## an O vacancy near the interface of SiO2 on the polar faces of Al0.25Ga0.75N, 1.8 Å into the amorphous SiO2 from interface 2, the N face, (000-1), of Al0.25Ga0.75N against SiO2, at a site bonded to 1 Ga + 1 Si
TASK results
remark: one site in one model; a metastable level in HSE06; the defect moves or rebonds away from this site; not converged with the cell's size; the same calculation in HSE06 missed its lab check
+2/+1 trap level above the Al₀.₂₅Ga₀.₇₅N valence band edge: 2.57 eV
+1/0 trap level above the Al₀.₂₅Ga₀.₇₅N valence band edge: 1.00 eV

## N_O substitutional defect near the Al₂O₃/Al₀.₂₅Ga₀.₇₅N(0001) interface, depth 2.8 Å in a-Al₂O₃ from interface 1 with the Ga face (0001) of Al₀.₂₅Ga₀.₇₅N, site with 4 Al neighbours
TASK results
remark: one site in one model; one charge is only metastable; the glass itself may hold the carrier; the same calculation in HSE06 missed its lab check
+3/+2 trap level above the Al₀.₂₅Ga₀.₇₅N valence band edge: -0.23 eV

## Ga vacancy near the interface of Si₃N₄ on polar Al₀.₂₅Ga₀.₇₅N, interface 1, metal-polar (0001) surface of Al₀.₂₅Ga₀.₇₅N adjoining Si₃N₄: site 5.8 Å within Al₀.₂₅Ga₀.₇₅N, bonded to 4 N
TASK results
remark: one site in one model; the same calculation in HSE06 missed its lab check
0/-1 trap level above the Al₀.₂₅Ga₀.₇₅N valence band edge: 1.05 eV
-1/-2 trap level above the Al₀.₂₅Ga₀.₇₅N valence band edge: 1.47 eV
-2/-3 trap level above the Al₀.₂₅Ga₀.₇₅N valence band edge: 1.97 eV